rev-vdW-DF2 predicts that the iridium (211) surface with adsorbed NH2 (1.09 nm² of surface per periodic cell) (remark: at best metastable in rev-vdW-DF2) has a work function at a coverage of 14.6 per nm² of 2.70 eV and a mean Bader charge per adsorbate at 14.6 per nm² of -0.31 e.

optB88-vdW//rev-vdW-DF2 gives SiBr2Cl adsorbed on Si-terminated tetragonal WSi2(112) (remark: the same calculation in rev-vdW-DF2 missed its lab check) a formation energy relative to HCl(g), SiH4(g), HBr(g) and H2(g) of -3.74 eV.

RPBE on r²SCAN+rVV10 geometries predicts that single Ca atom on freestanding pristine monolayer 1H-WS2 (remark: not checked against measurements; assumes that the spin changes freely) has a penetration barrier through the sheet from the landing site of 7.68 eV.

CCSD(T)//PBE0-D3(BJ) predicts that the gas-phase reaction Ga(NEtMe)3 + H2S → Ga(NEtMe)2(SH) + HNEtMe (remark: not checked against measurements; the reactants first form a complex; the barrier from the reactants' complex may be much higher) has a ΔH^‡ at 298 K for one step, referenced to isolated reactants of -4.7 kJ mol⁻¹.

B3LYP-D4/C-PCM predicts that the second intermediate in the aqueous cleavage of the Si-N bond of Si(OH)3-NH2 (a cluster model of silicon nitride) by water (4 further explicit waters, in pure water, associative path; at this point: adduct) has a r(Si–N_leaving) of 1.997 Å.

RPBE//r²SCAN+rVV10 gives the reaction Hf(CH3)* + 3 F* → Hf vacancy + HfF3(CH3)(g) at a top Hf atom (originally bonded to 6 F) on amorphous-phase HfF4 (simulation cell with a 1.39 nm² cross-section parallel to the surface) (remark: not checked against measurements; one site of one small amorphous model) an etch product desorption energy of 0.52 eV.

RPBE//rev-vdW-DF2 predicts that NH(a) → H(a) + N(a) on the Rh(111) surface with a preadsorbed NH layer of areal density 7.9 nm⁻² (1.01 nm² of surface per periodic cell) (remark: the layer rearranges into a higher form than its reference, and a lower one may exist) has an activation barrier relative to the adsorbed reactant of 1.18 eV, a reverse activation energy relative to the separately adsorbed products of 0.82 eV and a coverage-induced shift of the transition-state energy from its clean-surface value, both relative to the gas phase of 1.64 eV.

r²SCAN+rVV10//rev-vdW-DF2 predicts that CH3CH(CH3)CH2CH(CH3)CH3(a) → CH3CH(CH3)CH2C(CH3)CH3(a) + H(a) on the Ru(10-11) facet (remark: not checked against measurements) has a reaction energy with each species adsorbed separately of -0.13 eV.

DFT-r2SCAN gives an O atom (neighbours Ga at 1.82 Å (which has 5 O), Zn at 1.94 Å (4 O), In at 2.09 Å (5 O); 2.69 Å from the defect) at an O vacancy holding one H (charge -1; as H on metal; the missing O was bonded to 2 In and 2 Zn; nearest metals Zn at 1.6 Å, Zn at 2.2 Å, In at 2.3 Å, In at 2.6 Å and Zn at 3.1 Å) in amorphous InGaZnO4 (remark: such values missed their lab check; a learned potential made the glass; it may ionize in a larger cell; metals trap two of the electrons, and in HSE06 such forms are almost never as stable as charge +1; includes a lasting rearrangement of the glass) an oxygen-17 quadrupolar coupling C_Q of 5.60 MHz and an EFG tensor asymmetry of 0.38.

ωB97M-V//ωB97X-D3(BJ) gives the gas-phase abstraction Ir(MeCp)(chd) + H → Ir(cyclo[CH2CHCHCHCHCH])(MeCp) + H2 (chd: 1,3-cyclohexadiene) (remark: this method missed its lab check on transition metals' reaction enthalpies) a heat of reaction ΔH at 298 K of -54.9 kJ mol⁻¹, a ΔG of reaction at 100 °C and 1 bar of -64.5 kJ mol⁻¹, a ΔG of reaction at 200 °C and 1 bar of -67.5 kJ mol⁻¹, a ΔG of reaction at 300 °C and 1 bar of -70.7 kJ mol⁻¹ and a ΔG of reaction at 400 °C and 1 bar of -74.0 kJ mol⁻¹.

transition-state theory on optB88-vdW//r²SCAN+rVV10 gives the reaction O-H* + HfCp(NMe2)3 → O-Hf(C5H5)(NMe2)2* + HNMe2 (HfCp(NMe2)3 = (cyclopentadienyl)tris(dimethylamido)hafnium) at a full inhibitor layer of iodoethane (bound by EtI → C2H5* + I*; 1.7 per nm²), less one molecule per cell, on amorphous HfO2 with 6.7 OH/nm² (1.19 nm² supercell, gas pressure 10 Pa) (remark: not checked against measurements; one patch of a glass that a learned potential made; with estimated vibrations) an Arrhenius activation energy at 250 °C, relative to the adsorbed state of 0.43 eV, a log10 of the forward rate constant from the adsorbed state (s⁻¹) at 250 °C of 7.6 and a log10 of the fraction of impinging molecules that react at 250 °C of -0.2.

RPBE//rev-vdW-DF2 predicts that CHNH on Si-terminated h-MoSi2(10-11) (remark: the same calculation in rev-vdW-DF2 missed its lab check) has an energy of formation from CH4(g), NH3(g) and H2(g) of 1.56 eV.

r²SCAN+rVV10 gives atomic Cl adsorbed on clean Au(111) (adsorbate density 0.86 nm^-2) (remark: the real surface's reconstruction is left out) a closest bonding distance of adsorbate Cl to surface Au of 2.64 Å.

DFT-HSE06 gives a Zn-vacancy complex (Zn_Si–V_Si) in silicon (Si) (charge -1, spin 1/2, about Cs symmetry, nucleus: Si with 3 Si at 2.36 to 2.41 Å and 1 Zn at 2.76 Å, 3.62 Å from the atom with the most spin, mean of 2 alike) an atomic spin population (Voronoi partitioning) of 0.053 electrons, a local s-channel spin population (PAW-sphere projection) of 0.007 electrons and a PAW-sphere p spin population of the atom of 0.018 electrons.

optB86b-vdW on r²SCAN geometries predicts that Co dissolved in pentatitanium trisilicide (Ti5Si3) (P63/mcm) (chemical-potential range limited by precipitation of the pure elements or by vacancies forming spontaneously, without other compounds as competing phases) (remark: not checked against measurements) has an activation energy for interstitial diffusion at equilibrium under Ti-rich conditions, referenced to the most stable site of 0.95 eV and an activation energy for interstitial diffusion at equilibrium under Si-rich conditions, referenced to the most stable site of 1.18 eV.

ωB97X-D3(BJ) gives gaseous Ni(C2H4)(CO)2⁻ (doublet, anion of: dicarbonyl(ethylene)nickel) a ZPE correction of 1.860 eV.

transition-state theory on r²SCAN+rVV10 gives the reaction O-[C4H12NSi]* + HfCl4 → O-HfCl3* + [C4H12NSi]Cl at a full inhibitor layer of bis(dimethylamino)dimethylsilane (bound by SiMe2(NMe2)2 + H* → SiC4H12N* + C2H7N; 2.1 per nm²) on amorphous SiO2 with 4.1 OH/nm² (1.45 nm² supercell, gas pressure 10 Pa) (remark: not checked against measurements; from a constrained structure, not a true saddle; one patch of a glass that a learned potential made; the slab has a lower form; with estimated vibrations) a log10 of the forward prefactor in s⁻¹ at 250 °C, with the adsorbed state as the initial state of 13.1 and a log10 of the forward rate constant from the adsorbed state (s⁻¹) at 250 °C of 0.0.

PBE0-D3(BJ)/SMD//B3LYP-D4 predicts that the aqueous reaction Ti(OH)3-OSi(OH)3 + HF (Ti–O cleavage, Ti silicate cluster model) (plus 3 explicit H2O, etchant conc. 1 M, route beginning with attachment of the incoming group to the metal) (remark: this method missed its lab check; the metal has fewer neighbors than in many solids, so may react far more easily than its film; the metal may hold too few waters; ωB97M-V's barriers on metals are below measured ones; forms with a further bridge, which can be much lower, were left out) has a Gibbs energy of activation at 25 °C taken as the largest increase from the reactants or any preceding minimum of 32.6 kJ mol⁻¹ and a log10(k_Eyring/s⁻¹) per bond at 25 °C with 1 mol/L etchant of 7.1.

r²SCAN+SOC + Boltzmann transport with a constant relaxation time gives TaRu (P4/mmm) (r2SCAN structure) (remark: the same calculation in r2SCAN missed its lab check on Hall coefficients for a constant mean free path; the lattice has imaginary phonons at 295 K in one or more functionals; the mean Hall coefficient's sign depends on the scattering that is assumed) an ordinary Hall coefficient R0 at 295 K in a weak field parallel to a (negative for electron-like carriers) of -0.143 ×10⁻¹⁰ m³/C, a low-field ordinary RH (295 K, H ∥ c) of -0.113 ×10⁻¹⁰ m³/C and an ordinary ⟨RH⟩ (295 K, B → 0, orientation average) of -0.133 ×10⁻¹⁰ m³/C.

r²SCAN+rVV10 gives silicon-doped wurtzite AlN (6.25% of the cation sites) with 2.08% compensating cation vacancies ((0001) thin film under +2% biaxial strain, one quasirandom Al44Si3N48 supercell, monodomain state) (remark: not checked against measurements) a 33 component of the piezoelectric stress tensor e of 1.91 C m⁻², a 31 component of the piezoelectric stress tensor e of -0.47 C m⁻², a 15 component of the piezoelectric stress tensor e of -0.19 C m⁻² and an e31,eff of a substrate-clamped thin film of -1.09 C m⁻².

binary-encounter-Bethe (BEB) theory on Hartree-Fock orbitals with an ωB97M-V threshold predicts that gaseous PbOCl2 (name: dichlorooxolead) (remark: not checked against measurements; too low, as an outer core shell is left out) has a maximum total EI cross section of 10.7 Å² and an incident electron energy at maximum ionization cross section of 73 eV.

r²SCAN+rVV10 predicts that the band of the O-H stretch of weakly hydrogen-bonded OH bonded to two Al and Hf (2 modes per cell) at the reacting site after the step O-H* + O-HfCl3* → (O)2HfCl2* + HCl (earlier: HfCl4 binds at O-H and loses Cl as HCl) on hydroxylated α-Al2O3(0001), with 15.3 bridging OH per nm² (1.4 nm² cell) (remark: the product may have lower forms) has a mean internuclear distance r of the bonds taking part in the stretch of 0.969 Å, a longitudinal Cartesian force constant between the bonded atoms of 45.4 eV/Å² and a hydrogen-bond length from H to Cl or O of 2.31 Å.

DD-RSH-CAM predicts that an In dopant on a Mo site (In_Mo) in 2H-molybdenum diselenide (remark: this method missed its lab check on levels) has a zero-phonon line for electron capture in charge state 0 of 0.87 eV, a Franck–Condon shift for electron capture at charge 0 of 0.04 eV, a PL band maximum ħω_max for radiative capture of a CBM electron in charge state 0 of 0.83 eV and a free-to-bound emission linewidth at 300 K (electron capture in charge state 0) of 0.10 eV.

r²SCAN+rVV10 predicts that a single Bi atom on free-standing graphene with a V4 pore formed by removing a C atom together with its three nearest neighbours, 6 rim atoms each capped by one H (remark: not checked against measurements) has a penetration barrier through the sheet from the landing site of 1.32 eV and a through-sheet diffusion barrier from the deepest site of 1.42 eV.

PBEsol (partly with r²SCAN force constants) + T-matrix and Boltzmann transport predicts that a Cr dopant on a Si site (Cr_Si) in 3C-silicon carbide (neutral defect with 2 unpaired electrons, concentration 1 × 10²⁰ cm⁻³) (remark: the same calculation in r2SCAN missed its lab check; leaves out scattering by the defect's spin or reorientation; may not be converged in the phonon mesh; from a small supercell, whose images affect the defect strongly) has a κ_lat at 300 K with boundary scattering (L = 20 nm) of 30.2 W m-1 K-1, a κ_lat at 300 K with boundary scattering (L = 100 nm) of 68.8 W m-1 K-1 and a κ_lat at 300 K with boundary scattering (L = 1000 nm) of 130 W m-1 K-1.

transition-state theory on r²SCAN+rVV10 gives the reaction MoF6 → MoF5* + F* on OH-covered Cu2O(100) (5.6 bridging OH per nm²), a model for native Cu oxide (1.43 nm² supercell, gas pressure 10 Pa) (remark: this method missed its lab check on sticking probabilities; a spin crossing wasn't calculated; a structure isn't fully relaxed; an electron probably moves on adsorption; the adsorbed molecule is an ion; the product can fall back, so it assumes a further step that takes 1 s; with estimated vibrations) a common logarithm of the net per-site reaction rate in s⁻¹ at 150 °C, competition from other reactions ignored of -8.0, a common logarithm of the net per-site reaction rate in s⁻¹ at 250 °C, competition from other reactions ignored of -6.8, a common logarithm of the net per-site reaction rate in s⁻¹ at 350 °C, competition from other reactions ignored of -6.0 and a common logarithm of the net per-site reaction rate in s⁻¹ at 450 °C, competition from other reactions ignored of -5.4.

DFT-r2SCAN gives carbon at the coincidence-lattice interface between the (111) face of Rh and the (001) face of TiN (area per solute 1.00 nm², supercell with 16:11 surface cells, rotation angle 4.3°, in-plane strains in TiN of 2.4% and -0.8%) (remark: this method missed its lab check; an idealized interface, with no sites tried inside the TiN; the host has moments that may be an artifact) a Rice-Wang change in cleavage work per impurity atom (negative when embrittling), impurity left on the Rh side of the cleaved interface of -0.26 eV and a segregation-induced change in ideal work of fracture per unit area, solute ending up on the Rh fracture surface of -0.04 J m-2.

B2GP-PLYP-D3(BJ)//ωB97X-D3(BJ) predicts that the gas-phase dissociative electron attachment e⁻ + GeMe(OMe) → Ge(OMe) + CH3⁻ (remark: not checked against measurements) has a thermochemical threshold Eth(0 K) of 2.80 eV.

TASK on r²SCAN geometries predicts that thallium-doped In2O3 (Ia-3) containing 9.5×10²⁰ cm⁻³ of substitutional Tl_In (3.12% of that sublattice) (neutral impurity under periodic boundary conditions, site surrounded by 6 O, site-symmetry group 2, cell held at the undoped r2SCAN lattice, without spin-orbit coupling) (remark: not checked against measurements; another form is close in energy, and other methods may prefer it) has a doping-induced shift of the lowest sublevel of the split valence band edge of 0.000 eV, a spectral weight of the lowest VBM-derived level of 73 %, a doping-induced shift of the second-lowest VBM-derived level of 0.066 eV and a spectral weight of the second-lowest VBM-derived level of 22 %.

rev-vdW-DF2//r²SCAN+rVV10 predicts that the reaction N-H* + MoO2Br2 → N-MoO2Br* + HBr at a full inhibitor layer of acetylacetone (enol) (bound by Hacac + NH2* → C5H7O2* + NH3; 3.4 per nm²) on non-crystalline Si3N4 with 4.3 surface NH2 and 4.3 surface NH per square nanometer (cell footprint 1.16 nm²) (remark: not checked against measurements; its edge-sharing tetrahedra may be unusually reactive; one patch of a glass that a learned potential made; other bonds change too; the slab has a lower form) has a reaction energy with the products still adsorbed, referenced to the separated reactants of 0.37 eV.

ωB97M-V//ωB97X-D3(BJ) gives the gas-phase dissociation BMe(AsH3)⁺ → BMe + AsH3⁺ (remark: not checked against measurements) a 0 K dissociation energy of 3.15 eV.

RPBE predicts that a single W adatom on a clean TiN(111) slab terminated by Ti (adsorption only, no surface reaction) (remark: the same calculation in r2SCAN+rVV10 missed its lab check; the program warned about an electronic state; the slab's magnetism may be an artefact) has an adsorption energy relative to the isolated gas-phase atom (positive = exothermic) of 5.09 eV.